{"compound": "HfMn5", "space_group": "F-43m, cubic", "method": "r²SCAN", "formation energy [eV/atom]": -0.01}
{"compound": "O4SnTe", "space_group": "Pnc2, orthorhombic", "method": "r²SCAN", "electrons per atom (filled shells, Sn 5s)": 0.7, "band centre from the valence band top (filled shells, Sn 5s) [eV]": -7.23, "electrons per atom (filled shells, Sn 5p)": 0.9, "band centre from the valence band top (filled shells, Sn 5p) [eV]": -4.74, "electrons per atom (filled shells, Te 5s)": 1.5, "band centre from the valence band top (filled shells, Te 5s) [eV]": -8.56}
{"compound": "Al8Cu4Sm", "space_group": "I4/mmm, tetragonal", "method": "r²SCAN", "elastic constant (C11) [GPa]": 209, "elastic constant (C12) [GPa]": 69.8, "elastic constant (C13) [GPa]": 62.3, "elastic constant (C33) [GPa]": 210, "elastic constant (C44) [GPa]": 70.1, "elastic constant (C66) [GPa]": 82.2}
{"compound": "As5La7Sb", "space_group": "Cmcm, orthorhombic", "system": "121Sb Mössbauer resonance", "method": "r2SCAN+rVV10", "isomer shift against InSb (Sb) [mm/s]": 1.12}